Calculated properties

Ni2Cu4Al in #160 by LDA (remark: doubtful) → spin polarization ratio near the Fermi energy -16.19 %
MgSc3S in #221, Fe(Mg), 1 of 8 replaced by r²SCAN → spin polarization ratio near the Fermi energy -1.70 %, total spin moment per cell 1.182 Bohr magnetons, largest atomic spin magnetic moment 2.824 Bohr magnetons
CoPt3 in I4/mmm, (100) surface, 5.7 Å film by BEEF-vdW (remark: doubtful) → spin polarization ratio near the Fermi energy -45.17 %
manganese(II) oxide in #189 by SOGGA11 (remark: doubtful) → spin polarization ratio near the Fermi energy 56.63 %
Hf3VCN3 in Amm2, neutral V-on-Hf antisite (next to 1 C and 5 N), 32-atom cell by r²SCAN → spin polarization ratio near the Fermi energy 21.37 %
(001)-oriented MnCo8 surface in #139, 6.9 Å thick layer by vdW-DF2 (remark: doubtful) → spin polarization ratio near the Fermi energy -52.96 %
(11-20)-oriented Rh3NiGa2 surface in #164, 4.2 Å thick layer by r2SCAN+rVV10 → spin polarization ratio near the Fermi energy -34.00 %, largest atomic spin magnetic moment 1.045 Bohr magnetons
Mn2CoSi in I4/mmm, neutral Co-on-Si antisite, 32-atom cell by r²SCAN → spin polarization ratio near the Fermi energy -4.05 %, largest atomic spin magnetic moment 3.188 Bohr magnetons
(10-10)-oriented Mg2MnPd3 surface in #164, 3.8 Å thick layer by HSE06 (remark: not the ground state) → spin polarization ratio near the Fermi energy -8.11 %
HfZrVSe6 in R3 by LDA → spin polarization ratio near the Fermi energy 60.23 %, largest atomic spin magnetic moment 1.082 Bohr magnetons
CoAl5 in #164, Ge(Al) (site 2 of 3), 1 of 20 replaced by HSE06 (remark: doubtful: the run may have ended in a false, metastable or unconverged electronic or spin state) → spin polarization ratio near the Fermi energy -9.19 %, total spin moment per cell 4.474 Bohr magnetons, largest atomic spin magnetic moment 1.442 Bohr magnetons
Co2Cu5 in Immm, (100) surface, 3.7 Å film by r²SCAN (remark: doubtful) → spin polarization ratio near the Fermi energy -36.43 %
Ag2InSnTe4 in #121, Ti(Sn), 1 of 4 replaced by r²SCAN → spin polarization ratio near the Fermi energy 11.76 %
Pt4NiAu in #123 by PBEsol (remark: doubtful) → spin polarization ratio near the Fermi energy -9.47 %
K2IrO4 in C2/m, (001) surface, 11.6 Å film by LDA (remark: doubtful: the smearing may have much effect on the result) → spin polarization ratio near the Fermi energy 73.82 %, largest atomic spin magnetic moment 0.376 Bohr magnetons
(101)-oriented Co2TlSe2 surface in #139, 3.6 Å thick layer by BEEF-vdW (remark: doubtful) → spin polarization ratio near the Fermi energy -24.65 %, largest atomic spin magnetic moment 0.571 Bohr magnetons